First-principles data

TPSSh run on wolframite-type scandium tantalate (space group P2/c), In replacing Ta, 1 out of 8 finished: calculated largest energy gap near the Fermi level = 3.569 eV, calculated HOMO-LUMO energy gap ΔEHL = 1.322 eV, total spin moment ms of the cell = 2 μ_B, maximum local spin moment = 0.670 μ_B
DFT-HSE06 run on Ca3Mn6SI17 (space group Cm) finished: calculated largest energy gap near the Fermi level = 2.676 eV, maximum local spin moment = 4.550 μ_B
DFT-PBEsol run on RbGeFBr2 (space group P21/m) finished: calculated largest energy gap near the Fermi level = 3.214 eV, calculated HOMO-LUMO energy gap ΔEHL = 3.214 eV
DFT-HSE06 run on Cs2NbOCl5 (space group I4mm) finished: calculated largest energy gap near the Fermi level = 3.472 eV, calculated HOMO-LUMO energy gap ΔEHL = 3.472 eV
DD-RSH-CAM run on silver(I) carbonate (space group P21/m), Mo replacing Ag, 1 out of 12 finished: calculated largest energy gap near the Fermi level = 1.275 eV, calculated HOMO-LUMO energy gap ΔEHL = 1.275 eV, total spin moment ms of the cell = 5 μ_B, maximum local spin moment = 2.541 μ_B; vs measured: undoped Ag2CO3 (monoclinic, P21/m): band gap = 2.5 eV
DFT-HSE06 run on ordered Cd0.2Hg0.8S0.2Se0.8 (space group Imm2), neutral missing Se atom (site 2 of 4), 30-site supercell finished: calculated largest energy gap near the Fermi level = 1.108 eV, calculated HOMO-LUMO energy gap ΔEHL = 1.108 eV
evGW0@r2SCAN run on Cu2CdSiS2Se2 (space group C2) finished: calculated largest energy gap near the Fermi level = 1.351 eV, calculated HOMO-LUMO energy gap ΔEHL = 1.351 eV
DFT-HSE06 run on silicon dioxide (space group P1), neutral interstitial B, 24-site supercell finished: calculated largest energy gap near the Fermi level = 3.606 eV, calculated HOMO-LUMO energy gap ΔEHL = 2.796 eV, total spin moment ms of the cell = 1 μ_B, maximum local spin moment = 0.167 μ_B; vs measured: undoped SiO2 (amorphous, fused silica): band gap = 9.0 eV (298 K)
GW (G0W0@r2SCAN) run on Cs2CoS2F (space group P-3m1), neutral Co-on-S antisite, 24-site supercell (remark: doubtful) finished: calculated largest energy gap near the Fermi level = 0.489 eV, calculated HOMO-LUMO energy gap ΔEHL = 0.489 eV
HSE06+D3(BJ) run on CaP2O4H4 (space group C2/c), neutral O vacancy (2-fold site), 44-atom cell finished: calculated largest energy gap near the Fermi level = 5.316 eV, calculated HOMO-LUMO energy gap ΔEHL = 5.316 eV
evGW0@r2SCAN run on cesium aluminum chloride (space group Pnma) finished: calculated largest energy gap near the Fermi level = 8.795 eV, calculated HOMO-LUMO energy gap ΔEHL = 8.795 eV
DFT-PBEsol run on stannite-type Cu2CdSnTe4, Sb replacing Cd, 1 out of 5 finished: calculated largest energy gap near the Fermi level = 0.211 eV, calculated HOMO-LUMO energy gap ΔEHL = 0.000 eV
HSEsol run on magnesium orthosilicate (space group P-3m1), Pt replacing Mg (site 2 of 2), Pt doping level: 12.5% finished: calculated largest energy gap near the Fermi level = 2.793 eV, calculated HOMO-LUMO energy gap ΔEHL = 2.793 eV, total spin moment ms of the cell = 2 μ_B, maximum local spin moment = 1.332 μ_B; vs measured: undoped Mg2SiO4 (forsterite, Pnma): band gap = 8.7 eV (300 K, normal-incidence specular reflectance)
DFT-HSE06 run on NaCuClI (space group P3m1) finished: calculated largest energy gap near the Fermi level = 3.031 eV, calculated HOMO-LUMO energy gap ΔEHL = 3.031 eV
DFT-HSE06 run on HfZrGe2O8 (space group Pm) finished: calculated largest energy gap near the Fermi level = 3.861 eV, calculated HOMO-LUMO energy gap ΔEHL = 3.861 eV
DFT-PBEsol run on NaTl2MnCl6 (space group I4/m), neutral missing Cl atom (next to 1 Mn), 30-site supercell finished: calculated largest energy gap near the Fermi level = 0.732 eV, calculated HOMO-LUMO energy gap ΔEHL = 0.000 eV